Q: What does LDA give for GaN (wurtzite, P6_3mc) ((0001) epitaxial film, in-plane biaxial strain -3%) (remark: the same calculation in r2SCAN+rVV10 missed its lab check)?
A: The optical permittivity perpendicular to c is 5.42 and the optical permittivity along c is 5.87.